At the r2SCAN meta-GGA level, a Zn atom (with a share of the trapped electrons; neighbours O at 1.95 and 2.18 Å; H at 1.97 Å; nearest metal In at 2.61 Å; 1.47 Å from the defect) at an O vacancy holding one H (charge -1; as H on metal; the missing O was bonded to 1 In, 1 Ga and 1 Zn; nearest metals Zn at 1.5 Å, Ga at 1.9 Å, In at 2.2 Å, Zn at 2.7 Å and In at 3.1 Å) in a-InGaZnO₄ at a low density of 5.24 g/cm³ (remark: such values missed their lab check; a learned potential made the glass; metals trap two of the electrons, and in HSE06 such forms are almost never as stable as charge +1) shows a quadrupole coupling C_Q of ⁶⁷Zn of -28.5 MHz and a field-gradient asymmetry η of 0.62.